With r2SCAN meta-GGA, we obtain for Hf3Mg2Zn2 (space group Cmmm) a permittivity at 633 nm (ε1) of -8.3 and a permittivity at 633 nm (ε2) of 27.

Calculations on CaZn11 (space group I41/amd) with r2SCAN meta-GGA yield a permittivity at 633 nm (ε1) of -16 and a permittivity at 633 nm (ε2) of 49.

Calculations on AlAu6Ge2 (space group C2/m) with r2SCAN meta-GGA yield a permittivity at 633 nm (ε1) of -14 and a permittivity at 633 nm (ε2) of 23.

Calculations on MgZr2Ir5B2 (space group P4/mbm) with r2SCAN meta-GGA yield a permittivity at 633 nm (ε1) of 13 and a permittivity at 633 nm (ε2) of 25.

Calculations on Sc3Cu2In3 (space group P-62m) with r2SCAN meta-GGA yield a permittivity at 633 nm (ε1) of -2.6 and a permittivity at 633 nm (ε2) of 20.

With r2SCAN meta-GGA, we obtain for CaAg5Al7 (space group Imm2) a permittivity at 633 nm (ε1) of -8.6 and a permittivity at 633 nm (ε2) of 33.

With r2SCAN meta-GGA, we obtain for La3Ni2 (space group R-3c) a permittivity at 633 nm (ε1) of -3.4 and a permittivity at 633 nm (ε2) of 20.

Calculations on Ba2La4As3O2 (space group I4/mmm) with r²SCAN+rVV10 yield a permittivity at 633 nm (ε1) of 5.3 and a permittivity at 633 nm (ε2) of 3.6.

Calculations on PtSc2Sn2 (space group C2/m) with r2SCAN meta-GGA yield a permittivity at 633 nm (ε1) of 4.1 and a permittivity at 633 nm (ε2) of 19.

Calculations on Sr2CuAu3Ga4 (space group P-4m2) with r2SCAN meta-GGA yield a permittivity at 633 nm (ε1) of -13 and a permittivity at 633 nm (ε2) of 19.

Calculations on AgCa2Pd4Sb3 (space group P-4m2) with r2SCAN meta-GGA yield a permittivity at 633 nm (ε1) of -5.3 and a permittivity at 633 nm (ε2) of 9.5.

With r²SCAN+rVV10, we obtain for SnTe3Y4 (space group I4/mmm) a permittivity at 633 nm (ε1) of 5.1 and a permittivity at 633 nm (ε2) of 8.5.

Calculations on Cu6NiSc2 (space group C2/m) with r2SCAN meta-GGA yield a permittivity at 633 nm (ε1) of -2.6 and a permittivity at 633 nm (ε2) of 20.

Calculations on AgIn8Sr2 (space group P4/mmm) with r2SCAN meta-GGA yield a permittivity at 633 nm (ε1) of -22 and a permittivity at 633 nm (ε2) of 17.

With r2SCAN meta-GGA, we obtain for CaCu2La2 (space group P4/mbm) a permittivity at 633 nm (ε1) of -8.2 and a permittivity at 633 nm (ε2) of 11.

Calculations on Ag5GeTe6 (space group C2/m) with r²SCAN+rVV10 yield a permittivity at 633 nm (ε1) of -2.8 and a permittivity at 633 nm (ε2) of 8.0.

Calculations on S3Ta (space group P21/m) with r²SCAN+rVV10 yield a permittivity at 633 nm (ε1) of 2.6 and a permittivity at 633 nm (ε2) of 5.4.

Calculations on Bi3Ca7N2 (space group Cmmm) with r²SCAN+rVV10 yield a permittivity at 633 nm (ε1) of 7.9 and a permittivity at 633 nm (ε2) of 3.0.

With r2SCAN meta-GGA, we obtain for BaPd4Si4 (space group I4/m) a permittivity at 633 nm (ε1) of 17 and a permittivity at 633 nm (ε2) of 19.

Calculations on SnSbF6 (space group Fm-3m) with r2SCAN meta-GGA yield a permittivity at 633 nm (ε1) of 1.4 and a permittivity at 633 nm (ε2) of 0.11.

Calculations on Sr7Al10 (space group R-3m) with r2SCAN meta-GGA yield a permittivity at 633 nm (ε1) of -0.57 and a permittivity at 633 nm (ε2) of 21.

With r2SCAN meta-GGA, we obtain for AuIn3Sr4 (space group P4/mmm) a permittivity at 633 nm (ε1) of -7.7 and a permittivity at 633 nm (ε2) of 9.8.

Calculations on MgZnGa3 (space group P21/m) with r2SCAN meta-GGA yield a permittivity at 633 nm (ε1) of -37 and a permittivity at 633 nm (ε2) of 30.

Calculations on Ba2CaTe4Y (space group P2/m) with r²SCAN+rVV10 yield a permittivity at 633 nm (ε1) of 4.6 and a permittivity at 633 nm (ε2) of 0.49.